Calculated properties

At the r²SCAN+rVV10//rev-vdW-DF2 level, the reaction MoCp(CO)2(NO)* → Mo(CO)2(NO)* + (Cp)* on Mo(321) precovered with 10.8 H per nm² (cell cross-section 1.67 nm^2) (remark: the same calculation in rev-vdW-DF2 missed its lab check on clean surfaces' barriers; the barrier may be far too high, as the path may not begin at the reactant's lowest pose; only an estimate, as no saddle converged; the clean surface's value is doubtful) shows a change in apparent activation energy relative to the clean surface, both measured from the gas phase of 3.14 eV.
At the r²SCAN+rVV10 level, vacancy-compensated Ca-doped Pca2₁ Hf0.5Zr0.5O2, Ca on 6.25% of cation sites and vacancies on 3.12% of O sites (uniform cation-plane-crossing switching path through Pbcm (oxygen crosses), (111) film, ε_biax = +2%, one quasirandom Hf15Zr15Ca2O62 cell) (remark: not checked against measurements) shows a ferroelectric switching energy barrier of 150.3 meV per formula unit, a ΔE(reversed − initial), same dopant site occupancy of 0.2 meV per formula unit, a switched charge density along c divided by two (P_s) of 67.3 μC cm⁻² and an out-of-plane P_s of 38.1 μC cm⁻².
At the DFT (r2SCAN) level, an O atom (bonded to 1 In, 1 Ga and 2 Zn; 2.80 Å from the defect) at an O vacancy holding one H (charge -1; as H on metal; the missing O was bonded to 2 In and 1 Ga; nearest metals In at 2.0 Å, In at 2.1 Å, Ga at 2.1 Å, Zn at 2.7 Å and Zn at 3.2 Å) in amorphous In-Ga-Zn oxide (In:Ga:Zn = 2:1:1) (remark: such values missed their lab check; a learned potential made the glass; it may ionize in a larger cell; metals trap two of the electrons, and in HSE06 such forms are almost never as stable as charge +1) shows a ¹⁷O quadrupolar coupling constant C_Q of 1.53 MHz and an asymmetry η_Q of the quadrupole coupling tensor of 0.40.
At the transition-state theory on HSE06-D3(BJ)//r²SCAN+rVV10 with a CCSD(T) cluster correction level, the etch step (*O)SiF3 + COF2(g) → *OCOF + SiF4(g) (COF2 breaking the last Si-O back bond; once the site has reacted with 2 HF) on amorphous SiO2 surface with 4.1 fluorine atoms per square nanometer (at the Si atom initially coordinated to three F at 1.56, 1.57 and 1.57 Å and one O at 1.60 Å, breaking the 1.60 Å bond, 1.45 nm² supercell) (remark: r2SCAN+rVV10 missed its lab check on barriers; one patch of a glass that a learned potential made; one site of one small amorphous model; the surface is metastable, as it has a lower form) shows a log10 reaction rate (s⁻¹ per free site, from gas, 1 Torr, 25 °C) of -41.1, a log10 reaction rate (s⁻¹ per free site, from gas, 1 Torr, 250 °C) of -23.7, a log10 reaction rate (s⁻¹ per free site, from gas, 1 Torr, 600 °C) of -14.3, a log₁₀[k(25 °C)/s⁻¹] for reaction from the adsorbed complex of -34.8, a log₁₀[k(250 °C)/s⁻¹] for reaction from the adsorbed complex of -15.6 and a log₁₀[k(600 °C)/s⁻¹] for reaction from the adsorbed complex of -5.3.
At the hybrid DFT (HSE06) level, F on O's site next to Ti on Hf's site in monoclinic HfO2 [P21/c] (charge 0, spin 1/2, on the O site with 3 Hf at a mean 2.08 Å, about C1 symmetry, nucleus: Ti with 6 O at 2.00 to 2.32 Å and 1 F at 2.21 Å, part of the defect and with the most spin) (remark: transition-metal guests' couplings missed their lab check; much of the isotropic part may be the PAW potential's error; the orbital term is left out, and may be large) shows a ⁴⁷Ti Fermi contact term a_iso of 47.2 MHz.
According to harmonic transition-state theory on optB88-vdW//rev-vdW-DF2, TaBr5* + Al* → TaBr4* + AlBr* on Al3Ta(110) (Al termination, precovered with 17.2 Al per nm²) (cell cross-section 1.4 nm^2) (remark: the same calculation in rev-vdW-DF2 missed its lab check on clean surfaces' barriers; the saddle has no imaginary mode on a rigid slab; may be too fast, as any rise to the separated fragments isn't counted) has a log10 of the forward rate constant in s⁻¹ at 200 °C, per site at unit coverages of 8.2, a log10 of the forward rate constant in s⁻¹ at 300 °C, per site at unit coverages of 8.8 and a log10 of the forward rate constant in s⁻¹ at 400 °C, per site at unit coverages of 9.3.
According to DFT (LDA), HfO2 in the polar orthorhombic Pca2₁ phase with La on 6.25% of the cation sublattice, layered by filling adjacent cation planes ⊥ b in turn, and charge-compensating vacancies on 1.56% of O sites (zero external stress, Hf30La2O63 periodic cell, one domain, index 1 for the long axis and 3 for the polar axis, pointing along P relative to fluorite) (remark: not checked against measurements) has a second-order elastic constant C44 of 92 GPa, a second-order elastic constant C55 of 88 GPa and a second-order elastic constant C66 of 124 GPa.
According to hybrid DFT (HSE06), Mg on Al's site next to S on N's site in wurtzite AlN [P63mc] (charge +1, spin 1/2, about Cs symmetry, nucleus: Al with 4 N at 1.87 to 1.90 Å, 1.9 Å from the atom with the most spin, mean of 2 alike) has a local spin population from Voronoi analysis of -0.004 electrons, a PAW-sphere s spin population of the atom of -0.003 electrons, a net p-electron spin within the atom's projector augmented-wave sphere of -0.006 electrons and a d-orbital spin population in the atom's PAW sphere of 0.003 electrons.
According to RPBE//rev-vdW-DF2, the reaction Ir(hfac)(CO)2(g) + 3/4 AlH3(N(CH3)3)(g) → Ir(s) + 3/4 AlH2(hfac)(g) + 1/2 CF3CHO(g) + 3/4 N(CH3)3(g) + 1/8 C2H4(g) + 2 CO(g) (hfac: hexafluoroacetylacetonate) (remark: this method missed its lab check, putting depositions too far uphill) has a reaction energy without zero-point or thermal corrections of 0.54 eV, a reaction free energy ΔG(T = 200 °C, p_i = 1 bar for each gas) of -1.36 eV, a reaction free energy ΔG(T = 300 °C, p_i = 1 bar for each gas) of -1.73 eV and a reaction free energy ΔG(T = 400 °C, p_i = 1 bar for each gas) of -2.09 eV.
At the DFT (r2SCAN) level, a Si dangling bond (Si_3≡Si•) with added Cl near the HfSiO4/Si(001) interface (0.7 Å deep in Si, interface 1, top HfSiO4/Si(001) interface) (remark: one site in one model; the site was built around H, so may be tight; a lower structure may be missing; not checked against measurements) shows an energy of passivation with Cl2 molecules as the source or sink of atoms (E_F midway between the Si VBM and CBM, negative if exothermic) of -2.22 eV and a defect passivation energy with HCl as the reactant and 1/2 H2 as the byproduct (Fermi energy at the center of the silicon bandgap, negative if exothermic) of -1.25 eV.
At the transition-state theory with Eckart tunneling on ωB97M-V//ωB97X-D3(BJ) level, the oxidative addition RuCl4(g) + N2H4(g) → Ru(NH2)2Cl4(g) (remark: this method missed its lab check on rates; a ground state's spin is unsure; spin-contaminated; needs a change of spin, so may be far slower; may be far slower at low pressure; the pair may be trapped as a complex) shows a log10 of the high-pressure rate constant k_∞ (cm³ molecule⁻¹ s⁻¹) on the triplet potential energy surface at T = 100 °C of -23.2, a log10 of the high-pressure rate constant k_∞ (cm³ molecule⁻¹ s⁻¹) on the triplet potential energy surface at T = 200 °C of -21.1, a log10 of the high-pressure rate constant k_∞ (cm³ molecule⁻¹ s⁻¹) on the triplet potential energy surface at T = 300 °C of -19.7 and a log10 of the high-pressure rate constant k_∞ (cm³ molecule⁻¹ s⁻¹) on the triplet potential energy surface at T = 400 °C of -18.6.
At the r²SCAN+rVV10 level, an unsupported 2-cation-layer (010) slab cleaved from ferroelectric o-ZrO2 (Pca21) (polar c axis, coverage of 2 H2O per 27 Å² on each face) (remark: not checked against measurements) shows a cation interlayer relaxation Δd_1,2 vs. bulk (counted from the surface inward, top and bottom averaged) of -1.9 %.
According to HSE06 on r²SCAN geometries, a Zn atom (bonded to 5 O; to 4 O without the defect; 3.72 Å from the defect) at an O vacancy (charge +2; the missing O was bonded to 2 Ga and 1 Zn; nearest metals Zn at 2.1 Å, Ga at 2.1 Å, Ga at 2.5 Å, Ga at 3.1 Å and Ga at 3.7 Å) in non-crystalline Ga-Zn oxide of metal composition Ga:Zn = 1:1 (remark: such values missed their lab check; a learned potential made the glass; includes a lasting rearrangement of the glass) has a zinc-67 quadrupolar coupling C_Q of 18.8 MHz.
At the DFT (r2SCAN) level, a Ga atom (with a share of the trapped electrons; neighbours O at 1.81, 1.85, 1.87 and 1.94 Å; nearest metal Ga at 2.77 Å; 3.61 Å from the defect) at an O vacancy (charge 0; the missing O was bonded to 3 Ga; nearest metals Ga at 2.1 Å, Ga at 2.1 Å, Ga at 2.3 Å, Ga at 3.0 Å and Ga at 3.2 Å) in amorphous Ga2O3 (remark: a learned potential made the glass) shows a Δn_s in the atomic sphere relative to the same atom without the defect of 0.04.
At the DFT (LDA) level, Sc/Mo co-substituted HfO2 (monoclinic, P21/c) with cation fractions of 6.25% and 3.12%, respectively (zero external stress, random alloy modelled by one Hf29Sc2MoO64 SQS) (remark: not checked against measurements) shows an E − E_Pca2_1 of -48.8 meV per formula unit.
At the r²SCAN on r²SCAN+rVV10 geometries level, a Cl atom (in Cl5Si2; bonded to Si; one of 5 alike) of the adsorbed product of the step O-H* + Si2Cl6 → O-Si(SiCl3)Cl2* + HCl (SiCl3 = trichlorosilyl) on hydroxylated anatase TiO2(001) slab with 4.7 terminally bound OH per nm² of surface (surface concentration Γ = 0.78 nm⁻²) (remark: the real surface's full reconstruction is left out; the product may have lower forms) shows a Bader effective charge of chlorine in the ground state of -0.73 e, a final-state Bader charge of Cl, including the core-hole charge of 0.03 e, an extra electrons in the adsorbate's Bader volumes with the core hole relative to the ground state (overestimate of charge transfer) of 0.09 and a range of initial-state Cl 2p3/2 core-level shifts among like atoms (max − min) of 0.23 eV.